Simulation summary

Formula, Space group, Case, Method, Remark, κL reduction at 300 K [%], Thermal resistivity increment ΔW (300 K) [m K/kW]
wurtzite AlN, P63mc, "Pt on Al's site, charge +1, 2 unpaired electrons, no free-carrier scattering, 1e20 defects/cm³, averaged over directions", PBEsol (partly with r²SCAN force constants) + T-matrix and Boltzmann transport, the same calculation in r2SCAN missed its lab check on dopants that give free carriers; the defect's scattering is probably a little low; leaves out scattering by the defect's spin or reorientation, 69, 7.2
alpha-Ga2O3, R-3c, "interstitial Zn, charge +2, no free-carrier scattering, 1e20 defects/cm³, averaged over directions", HSE06 (partly with r²SCAN force constants) + T-matrix and Boltzmann transport, the same calculation in r2SCAN missed its lab check on dopants that give free carriers; the defect's scattering is probably a little low, 19, 16
cubic diamond (C), -, "Liᵢ, charge 0, 1 unpaired e⁻, defect conc. 1E20/cm³", PBEsol (partly with r²SCAN force constants) + T-matrix and Boltzmann transport, "the same calculation in r2SCAN missed its lab check; leaves out scattering by the defect's spin or reorientation; from a small supercell, whose images affect the defect strongly", 58, 0.61
3C-SiC, F4̄3m, "Cr_C, charge state +2, 2 unpaired electrons, off-site Cr resembling a vacancy-interstitial pair, free-carrier scattering neglected, defect concentration 1 × 10²⁰ cm⁻³", HSE06 (partly with r²SCAN force constants) + T-matrix and Boltzmann transport, "the same calculation in r2SCAN missed its lab check on dopants that give free carriers; the defect's scattering is probably a little low; leaves out scattering by the defect's spin or reorientation; may not be converged in the phonon mesh; from a small supercell, whose images affect the defect strongly; the force constants are rough", 71, 4.4